Calculated properties

Calculations on LaN₅Si₃ (P2₁2₁2₁) with an estimate of Ce³⁺'s light (r2SCAN+U ΔSCF and a learned potential's force constants) yield an estimated Stokes shift of Ce³⁺ of 0.43 eV and an estimated width of each of Ce³⁺'s two emission bands at 300 K of 270 meV.
With r2SCAN meta-GGA, we obtain for Al₃₁BBa₁₆O₆₄ (P1) a net magnetic moment of 0.00 μB/atom.
Calculations on Bi₃Nd₅ (P6₃/mcm) with r2SCAN+rVV10 yield a volume of 31.6 Å³/atom.
With r2SCANh, we obtain for Sr16Ni15IrO48 (Cm) a formation energy of -1.93 eV/atom.
With r2SCAN meta-GGA, we obtain for Fe₇Ni₃ (C2/m) a density of 8.17 g/cm³, an energy above competing phases of 39 meV/atom, a cohesive energy of 4.70 eV/atom and a states at Fermi level of 0.68 per eV per atom.
With r2SCAN meta-GGA, we obtain for F₄LiOV (P1̄) a formation energy of -2.94 eV/atom.
When CuAl0.5Ga0.5Se2 (alloy) is measured, the band gap is 2.21 eV (single crystal, 10 K, from A exciton series, wavelength-modulated reflectivity). With HSE06 hybrid DFT, we obtain for AlCu₂GaSe₄ (P222₁) a calculated least direct gap of 1.75 eV and a calculated band gap with spin-orbit coupling of 1.69 eV.
Calculations on As₂₃Ir₈P (Pm) with r2SCAN meta-GGA yield a formation energy of -0.50 eV/atom.
With r2SCAN+rVV10, we obtain for Rb3CuSe2 (R-3c) an elongation of the equilibrium shape of 1.411, a flatness of the equilibrium shape of 1, a share of the equilibrium shape on its main form of face of 51 %, a mean surface energy of the equilibrium shape of 0.30 J/m², a formation energy of a 5 nm particle of -0.940 eV per atom and a sphericity of the equilibrium shape of 0.90.
With r2SCAN meta-GGA, we obtain for NZr₃ (P6₃/mmc) a volume of 18.2 Å³/atom.
Calculations on AsGePZn (Cc) with r2SCAN meta-GGA yield a formation energy of -0.26 eV/atom.
Calculations on a (111) slab of B₂Ru₂Sr (Fddd) with the study of adsorption in HSE06+D4 (starting from r2SCAN's structures) yield an adsorption energy of H by HSE06+D4 of -1.032 eV.
Calculations on CdSTe₄Zn₄ (Imm2) with r2SCAN meta-GGA yield a bulk modulus of 52 GPa.
With r2SCAN meta-GGA, we obtain for the (011) surface of Ni3Pt (Pmmm) a surface energy of 2.11 J/m2.
With r2SCAN+rVV10, we obtain for a (111) slab of La₃OZr (Pm3̄m) a surface energy of 1.23 J/m2.
Calculations on SrSb2F12 (P-4m2) with HSE06+D3 yield a volume of 16.9 Å³/atom.
Calculations on CeCuNi (C2/m) with r2SCAN meta-GGA yield a volume of 17.5 Å³/atom.
With the study of doping limits (r2SCAN, against HSE06's band edges), we obtain for AgAl₃As₂Te₂ (P4̄m2) a n-type doping limit below the conduction-band bottom of 0.96 eV and a p-type doping limit above the valence-band top of -0.22 eV.
Calculations on InSe₃Si (P3̄1m) with HSE06+D3 yield a calculated band gap of 1.64 eV.
Calculations on Hf₃O₈Sn (P1̄) with r2SCAN+rVV10 yield a mean surface energy of the equilibrium shape of 1.62 J/m², a share of the equilibrium shape on its main form of face of 18 %, a flatness of the equilibrium shape of 1.126, an elongation of the equilibrium shape of 1.03, a sphericity of the equilibrium shape of 0.91 and a formation energy of a 5 nm particle of -3.194 eV per atom.
With r2SCAN meta-GGA, we obtain for Sn13O10F6 (C2/c) a net magnetic moment of 0.00 μB/atom.
With r2SCAN meta-GGA, we obtain for a (111) slab of Al₆HfLi (P4/mmm) a surface energy of 1.26 J/m2.
With r2SCAN+rVV10, we obtain for CuNaPt (P4/nmm) a volume of 17.7 Å³/atom.
Calculations on a (011) slab of O₇Sc₃W (C222₁) with r2SCAN meta-GGA yield a surface energy of 0.78 J/m2.
With a hydrogen-like model (on r2SCAN+rVV10's band mass), we obtain for interstitial Cu in Sb2SiTe4 (R-3m) (remark: a hydrogen-like estimate) a defect's donor level, below the conduction-band bottom of 0.00 eV and a defect's deepest level, from the nearer band edge of 0.00 eV.
With r2SCAN meta-GGA, we obtain for the (0001) surface of ZrAl8C7 (R-3m) (remark: on the second side of (0001), next to Al and C) a barrier to splitting gaseous H2 in r2SCAN of 0.794 eV, an energy of H2's fragments side by side in r2SCAN of 0.29 eV and a transition-state energy for splitting H2 in r2SCAN of 0.79 eV.
With DFT-LDA, we obtain for La4B6O15 (C2/c) a volume of 10.3 Å³/atom.
With r2SCAN meta-GGA, we obtain for NbGeAs (P4/nmm) a density of 7.82 g/cm³, an energy above competing phases of 22 meV/atom, a cohesive energy of 4.90 eV/atom and a states at Fermi level of 0.31 per eV per atom.
Calculations on spinel Y2CdSe4 (Fd-3m) (start: r²SCAN) with G0W0 from r2SCAN yield a least direct gap by G0W0 from r2SCAN of 2.03 eV and an excess of the least direct gap over the band gap by G0W0 from r2SCAN of 0.00 eV.
With r2SCAN+rVV10, from the Fermi surface, we obtain for Ag₂AlLi (Fm3̄m) a mean plasma frequency of 8.62 eV.
As measured, AgAlO2 (β, cristobalite type) has a band gap of 2.95 eV. With HSE06 hybrid DFT, we obtain for 2H-silver aluminate a calculated band gap of 2.84 eV.
With r2SCAN meta-GGA, we obtain for BaNiGe (Pnma) a density of 5.88 g/cm³, an energy above competing phases of -41 meV/atom, a cohesive energy of 4.06 eV/atom and a states at Fermi level of 0.65 per eV per atom.